Simulation summary

Task: estimate the r2SCAN+rVV10 on r2SCAN geometries result for cleavage along a (111) plane doped with La at Cu sites in Cu (copper) (Fm-3m) (Γ_La = 4.52 nm⁻² (1 per 4 primitive 2D cells), cell charge q = 0, cleaved between atomic planes spaced by 2.06 Å) (remark: not checked against measurements; the guests by themselves already part the crystal).
Answer: rigid ΔW<sub>sep</sub> per La atom (doped minus pure crystal) -2.36 eV, ideal cleavage strength (rigid separation, estimated at the opening where the r2SCAN stress peaks) 8.22 GPa and relative change in cohesive strength vs. the pure crystal (estimated at the r2SCAN peak-stress separation) -65.8 %